Calculated properties

tetragonal BaCaZr2O6 (P4/mmm), same cell size and shape as BaSrZr2O6
functional: LAK
computed bandgap energy: 3.9 eV

tetragonal EuLaNiGa7 (P4mm)
functional: PBE+U
net magnetic moment μ: 0.7 μ_B/atom

cubic CuCd3 (Pm-3m)
functional: GGA-PBEsol
elastic stiffness constant C44: 20.19 GPa
VRH Poisson's ratio: 0.396
aggregate compressional wave velocity V_P: 3.375 km s⁻¹
transverse acoustic velocity v_T in polycrystalline form: 1.402 km s⁻¹
θ_D^el: 180.9 K

tetragonal CsLiTeO4 (I-4)
functional: GGA-PBE
directionally averaged hole effective mass (harmonic mean): 2.831 mₑ
polycrystalline shear modulus in the Voigt-Reuss-Hill approximation: 10.98 GPa
Young's modulus E in the Hill approximation: 28.43 GPa
elastic stiffness constant C11: 45.75 GPa
elastic stiffness constant C12: 15.97 GPa

hexagonal Li6PAs (P-6m2), (10-10) plane strained biaxially by +3%
functional: GGA-PBEsol
directionally averaged hole effective mass (harmonic mean): 0.453 mₑ

Zn4S2SeTe (P3m1)
functional: PBE+D3
directionally averaged hole effective mass (harmonic mean): 0.301 mₑ

HfPd2 (I4/mmm)
functional: WC
computed bandgap energy: 0.0 eV

Al2S3 (R-3), on the lattice of Cr2S3
functional: r2SCAN meta-GGA
min. optical phonon freq. at Γ (imag. as negative): 174.6 cm⁻¹